## pristine W(110), reaction HfCl4 → HfCl3* + Cl* at a full inhibitor layer of aniline (bound by aniline → C6H6N* + ½ H2; 2.7 per nm²), slab cell with a surface area of 1.48 nm²
rev-vdW-DF2//r²SCAN+rVV10 results
remark: not checked against measurements
adsorbed-product state energy with respect to the isolated reactants: -0.97 eV

## clean TiN(100), reaction Y(MeCp)3 → C18H20Y* + H* (by C-H scission, with the H going to the surface's N; Y(MeCp)3 = tris(methylcyclopentadienyl)yttrium), slab cell with a surface area of 1.16 nm²
rev-vdW-DF2//r²SCAN+rVV10 results
remark: not checked against measurements
adsorbed-product state energy with respect to the isolated reactants: -0.04 eV

## amorphous HfO2 surface with an OH density of 6.7 nm⁻², reaction O-H* + GeCl4 → O-GeCl3* + HCl, slab cell with a surface area of 1.19 nm²
optB88-vdW//r²SCAN+rVV10 results
remark: not checked against measurements; one patch of a glass that a learned potential made
adsorbed-product state energy with respect to the isolated reactants: -0.81 eV
overall reaction energy, separated reactants to separated products: -0.42 eV
ΔE_des (gaseous product): 0.38 eV

## pristine Ru(0001), reaction [C4H7O]* + MoO2Cl2 → Cl* + [C4H7O]MoO2Cl* at a full inhibitor layer of butanal (bound by butanal → C4H7O* + ½ H2; 3.8 per nm²), slab cell with a surface area of 1.57 nm²
r²SCAN+rVV10 results
remark: not checked against measurements
adsorbed-product state energy with respect to the isolated reactants: -1.93 eV